Simulation summary

Within r2SCAN+rVV10, calibrated, BaSbO3 (Fm-3m) is found to have a ¹²¹Sb Mössbauer isomer shift of -2.12 mm/s.
Within r²SCAN, monoclinic BaI₄ (Cm) is found to have a r2SCAN-calculated ε_inf of 5.18.
Within r2SCAN+rVV10, hexagonal Bi₃CuRh₃Li₂ (P6₃/mcm) is found to have a ΔEf of -0.20 eV/atom.
orthorhombic NbI₂Cl₃ (C222₁) was studied in HSE, where its calculated electronic band gap equals 1.78 eV.
monoclinic Bi₂O₆C₄ (C2/m) was studied in r2SCAN+rVV10, where its ΔEf equals -0.86 eV/atom.
Within r2SCAN+rVV10, monoclinic Ti₃Pb₂O₈ (C2/m) is found to have a V/N of 13.6 Å³ per atom.
rhombohedral TaScMg₂O₆ (R3) was studied in r2SCAN+rVV10, where its density equals 5.65 g/cc and its cohesive energy Ec equals 6.65 eV/atom.
Within r2SCAN+rVV10, KAu3Te2 (P-3m1) is found to have a ΔEf of -0.32 eV/atom.